[r2SCAN] tetragonal Ca4 Ga5 Sc1 (P4/mmm, no. 123): reflectance (450 nm) = 53 %, reflectance (550 nm) = 59 %, reflectance (633 nm) = 59 %, reflectance (650 nm) = 59 %
[r2SCAN] orthorhombic Ba2 Ir1 N2 Pt1 (Pmmm, no. 47): reflectance (450 nm) = 32 %, reflectance (550 nm) = 37 %, reflectance (633 nm) = 46 %, reflectance (650 nm) = 47 %
[r2SCAN] tetragonal Al2 Cu2 Hf2 Ni1 Pt1 (P-4m2, no. 115): reflectance (450 nm) = 40 %, reflectance (550 nm) = 40 %, reflectance (633 nm) = 49 %, reflectance (650 nm) = 52 %
[r2SCAN] tetragonal Ni5 S1 Sn1 (P4/mmm, no. 123): reflectance (450 nm) = 48 %, reflectance (550 nm) = 57 %, reflectance (633 nm) = 59 %, reflectance (650 nm) = 59 %
[r2SCAN] Ca2AuZn3Ge4 (P-4m2): reflectance (450 nm) = 54 %, reflectance (550 nm) = 48 %, reflectance (633 nm) = 52 %, reflectance (650 nm) = 52 %
[r2SCAN] monoclinic Ge1 Ir1 Zr2 (P21/m, no. 11): reflectance (450 nm) = 45 %, reflectance (550 nm) = 48 %, reflectance (633 nm) = 51 %, reflectance (650 nm) = 52 %
[r2SCAN] tetragonal Co1 Fe2 Pt1 (P4/mmm, no. 123): reflectance (450 nm) = 61 %, reflectance (550 nm) = 62 %, reflectance (633 nm) = 65 %, reflectance (650 nm) = 65 %
[r2SCAN] rhombohedral TbAl3 (terbium trialuminide) (R-3m, no. 166): reflectance (450 nm) = 63 %, reflectance (550 nm) = 59 %, reflectance (633 nm) = 57 %, reflectance (650 nm) = 58 %
[r2SCAN] orthorhombic ordered TiGa0.5Al2.5 (Pbam, no. 55): reflectance (450 nm) = 46 %, reflectance (550 nm) = 50 %, reflectance (633 nm) = 44 %, reflectance (650 nm) = 43 %
[r2SCAN] orthorhombic Ag1 Al2 Au5 (Immm, no. 71): reflectance (450 nm) = 63 %, reflectance (550 nm) = 70 %, reflectance (633 nm) = 75 %, reflectance (650 nm) = 76 %
[r2SCAN] orthorhombic Nb1 Ru6 Y5 (Immm, no. 71): reflectance (450 nm) = 43 %, reflectance (550 nm) = 47 %, reflectance (633 nm) = 50 %, reflectance (650 nm) = 50 %
[r2SCAN] rhombohedral B2 Ca3 Ir7 (R-3m, no. 166): reflectance (450 nm) = 61 %, reflectance (550 nm) = 68 %, reflectance (633 nm) = 70 %, reflectance (650 nm) = 71 %
[r2SCAN] hexagonal Au2 Ca1 (P6/mmm, no. 191): reflectance (450 nm) = 44 %, reflectance (550 nm) = 56 %, reflectance (633 nm) = 50 %, reflectance (650 nm) = 49 %
[r2SCAN] hexagonal Co1 Ga2 La6 (P-62m, no. 189): reflectance (450 nm) = 62 %, reflectance (550 nm) = 64 %, reflectance (633 nm) = 65 %, reflectance (650 nm) = 64 %
[r2SCAN] orthorhombic C1 Ge1 Sc4 Si1 (Cmcm, no. 63): reflectance (450 nm) = 43 %, reflectance (550 nm) = 48 %, reflectance (633 nm) = 49 %, reflectance (650 nm) = 50 %
[r2SCAN] tetragonal Cu1 Ga2 Ti2 (P4/mbm, no. 127): reflectance (450 nm) = 49 %, reflectance (550 nm) = 55 %, reflectance (633 nm) = 53 %, reflectance (650 nm) = 53 %
[r2SCAN] tetragonal Ga1 Rh3 Zn2 (P4/mmm, no. 123): reflectance (450 nm) = 50 %, reflectance (550 nm) = 50 %, reflectance (633 nm) = 48 %, reflectance (650 nm) = 48 %
[r2SCAN] orthorhombic Au6 Ba2 Ga1 Ge1 (Immm, no. 71): reflectance (450 nm) = 40 %, reflectance (550 nm) = 50 %, reflectance (633 nm) = 56 %, reflectance (650 nm) = 56 %
[r2SCAN] Ba3Zn2Ge4 (C2/m): reflectance (450 nm) = 41 %, reflectance (550 nm) = 44 %, reflectance (633 nm) = 43 %, reflectance (650 nm) = 43 %
[r2SCAN] orthorhombic Ca4 Si1 Zn3 (Pmm2, no. 25): reflectance (450 nm) = 44 %, reflectance (550 nm) = 54 %, reflectance (633 nm) = 63 %, reflectance (650 nm) = 65 %
[r2SCAN] trigonal barium silicide (P-3m1, no. 164): reflectance (450 nm) = 39 %, reflectance (550 nm) = 40 %, reflectance (633 nm) = 41 %, reflectance (650 nm) = 42 %
[r2SCAN] tetragonal ordered Mg0.5Zn0.5In (P4/mmm, no. 123): reflectance (450 nm) = 88 %, reflectance (550 nm) = 89 %, reflectance (633 nm) = 89 %, reflectance (650 nm) = 89 %
[r2SCAN] hexagonal Sb1 Si3 Zr5 (P63/mcm, no. 193): reflectance (450 nm) = 46 %, reflectance (550 nm) = 48 %, reflectance (633 nm) = 55 %, reflectance (650 nm) = 56 %
[r2SCAN] orthorhombic Ag1 N1 Zr3 (Cmcm, no. 63): reflectance (450 nm) = 45 %, reflectance (550 nm) = 56 %, reflectance (633 nm) = 56 %, reflectance (650 nm) = 56 %